DFT results

Task: estimate the r2SCAN+rVV10 result for SiMgON glass (32.6 at.% Si, 3.6 at.% Mg, 53.6 at.% O and 10.2 at.% N) (remark: a learned potential made the glass).
Answer: density 2.557 g/cc, E-modulus 104 GPa, mean cationic coordination number ⟨CN⟩ 4.08, average bond distance 1.697 Å and E_form -2.60 eV atom⁻¹

Task: estimate the DFT-r2SCAN result for AlBSiON glass (21.5 at.% Al, 10.2 at.% B, 7.4 at.% Si, 57.8 at.% O and 3 at.% N) (remark: a learned potential made the glass).
Answer: total dielectric constant (electronic + ionic) 6.45